Calculated properties

Q: What does rVV10 give for a sheet of Ag1 Cr1 F1 O3 [C2/m, #12] (1L)?
A: The electron affinity is 5.50 eV.

Q: What does DFT-PBEsol give for the (001) Cs2 F4 Hg1 surface [I4/mmm, #139] (21.4 Å thin film)?
A: The electron affinity is 3.00 eV.

Q: What does r²SCAN+SOC give for the (11-20) Cl2 K1 Tl1 surface [R3m, #160] (4.3 Å thin film)?
A: The electron affinity is 1.67 eV.

Task: estimate the DFT-HSE06 result for the (110) Br2 Cs1 surface [I4/mmm, #139] (13.8 Å thin film).
Answer: electron affinity 3.08 eV

Q: What does HSE12 give for a (10-11) film of SrO (about 15 Å thick)?
A: The electron affinity is 2.11 eV.

Task: estimate the r²SCAN+SOC result for the (11-20) surface of Ba2Zn2SiSn [P-6m2] (9.0 Å film).
Answer: electron affinity 2.91 eV

Q: What does WC give for the (001) Al1 Cs1 Se2 surface [C2/c, #15] (5.5 Å thin film)?
A: The electron affinity is 2.16 eV.

Q: What does DFT-HSE06 give for a (110) film of Ba1 In1 O5 Ta1 (around 11 Å in thickness, indices relative to the ordered structure's axes, outermost Ba exchanged for Ra)?
A: The electron affinity is 1.98 eV.

Task: estimate the HLE17 result for the (100) surface of Cs4Cl3Br [I4/mmm] (10.5 Å film).
Answer: electron affinity 1.20 eV

Task: estimate the DFT-r2SCAN result for the (11-20) wurtzite MgS surface [P6<sub>3</sub>mc, #186] (10.1 Å thin film).
Answer: electron affinity 2.61 eV

Q: What does DFT-PBEsol give for the (11-20) surface of Ga3Al2N3P2 [R3m] (5.1 Å film)?
A: The electron affinity is 4.37 eV.

Task: estimate the DFT-HSE06 result for the (010) Ga1 In1 Te3 surface [Cc, #9] (6.4 Å thin film).
Answer: electron affinity 4.36 eV